{"compound": "La4CoBi2", "space_group": "I4/mmm, #139", "method": "SOGGA", "remark": "doubtful: it includes the strain energy of another functional's geometry", "ΔH_f [eV atom⁻¹]": -0.6}
{"compound": "Sc5ZrIn4", "space_group": "P4/mmm, #123", "method": "MS1", "remark": "doubtful: it includes the strain energy of another functional's geometry", "ΔH_f [eV atom⁻¹]": -0.4}